PBEsol ΔSCF on r2SCAN+rVV10 geometries gives a surface Ti atom (bonded to 5 O, and to O of the adsorbate; 0.9 Å below the adsorbate-free surface's top heavy atom; one of 2 alike) beside intact adsorbed acetylacetone (enol) on bare (101) surface of anatase TiO₂ (coverage 0.86 per nm²) (remark: less sure, as electrons probably drifted into a level that the hole pulls down; less sure for a transition metal in a compound) a core-level Ti 2p3/2 binding-energy shift (relative to the substrate's own line) of -0.13 eV.